Task: estimate the PBEsol result for InBi2TeSe3Cl (space group Cm, monoclinic).
Answer: ρ_calc 7.053 g/cm^3, mean NN distance 2.811 Å, a-axis length 13.04 Å, b-axis lattice constant 4.087 Å, c 9.419 Å and β (conventional cell) 119.0 degrees

Task: estimate the r2SCAN result for MgS2 (space group Pnnm, orthorhombic).
Answer: ρ_calc 2.518 g/cm^3, mean NN distance 2.253 Å, a-axis length 4.933 Å, b-axis lattice constant 6.112 Å, c 3.869 Å and mean bond length between the S site and its 4 nearest neighbours 2.468 Å